Computed values

Formula; System; Method; Remark; Reaction energy relative to the bare film per O replaced by NH, with NH3 consumed and H2O released (negative if favorable) [eV]
unsupported r-HfO2(111) film (R3, 5 cation layers); indexed on a 5.1 × 5.1 × 5.1 Å cell, with 2 × (O replaced by NH) on each face per 44 Å² cell, faces named by its polarization as cut; one-shot HSE06 on r2SCAN+rVV10 orbitals and geometries; "not checked against measurements; the film left that phase as it relaxed, and what it became depends on the search; rough, as the bare film leaves this phase"; 1.024